First-principles data

At the r²SCAN + transition-state theory with r²SCAN vibrations level, Ir_ad on Si-terminated IrSi(011) (MnP prototype) (unreconstructed surface, lowest-energy termination) (remark: this method missed its lab check on pure metals' adatoms; the perfect crystal would probably distort at 0 K; uses lower magnetic states in which it wasn't relaxed; the crystal distorts easily, so it may depend on the cell; may not be converged with the cell's size) shows a log10 of the surface mass-transport diffusivity δD in cm³/s at 100 °C (across [100], stoichiometric crystal) of -44.4, a log10 of the surface mass-transport diffusivity δD in cm³/s at 300 °C (across [100], stoichiometric crystal) of -32.5 and a log10 of the surface mass-transport diffusivity δD in cm³/s at 400 °C (across [100], stoichiometric crystal) of -29.2.